Simulation summary

Within DFT-r2SCAN, orthorhombic AuCaSi3Y [Fmmm, No. 69] is found to have a reflectance at a wavelength of 450 nm of 47 %, a reflectance at a wavelength of 550 nm of 44 %, a reflectance at a wavelength of 633 nm of 45 % and a reflectance at a wavelength of 650 nm of 45 %.

orthorhombic Mg2Pd2Zn [Immm, No. 71] was studied in DFT-r2SCAN, where its σ_abs/V for a small spherical nanoparticle in water at λ = 400–700 nm equals 24 μm²/μm³ and its σ_abs/V for a small spherical nanoparticle in water at λ = 700–1350 nm equals 5.3 μm²/μm³.

monoclinic NiPt6Zr [C2/m, No. 12] was studied in DFT-r2SCAN, where its avg. Bader charge (Zr) equals 1.93 e, its avg. Bader charge (Ni) equals 0.52 e and its avg. Bader charge (Pt) equals -0.41 e.

orthorhombic CoCr2Mn [Pmmm, No. 47] was studied in DFT-r2SCAN, where its ħω_p equals 2.91 eV, its rms band velocity at the Fermi level equals 2.96 ×10⁵ m/s, its resistivity–mean free path product (ρλ) equals 19.6 ×10⁻¹⁶ Ω m², its smallest principal plasma frequency equals 2.57 eV, its maximum plasma frequency equals 3.11 eV and its ρ0λ along the best axis equals 17.5 ×10⁻¹⁶ Ω m².

trigonal MoSe4Te2W2 [P3m1, No. 156] was studied in r²SCAN+rVV10, where its avg. Bader charge (W) equals 0.93 e, its avg. Bader charge (Mo) equals 1.09 e, its avg. Bader charge (Te) equals -0.32 e and its avg. Bader charge (Se) equals -0.58 e.

Within DFT-r2SCAN, Hf3V4P4 [Immm] is found to have an average interband dielectric loss factor ε″ over the 800–2500 nm band of 43.

Within DFT-HSE06, orthorhombic LaN4Na2Re [Pmn21, No. 31] is found to have a computed band gap of 3.56 eV.

Sr4Ru3O10 [I4/mmm] was studied in DFT-r2SCAN, where its avg. Bader charge (Sr) equals 1.62 e, its avg. Bader charge (Ru) equals 1.85 e and its avg. Bader charge (O) equals -1.20 e.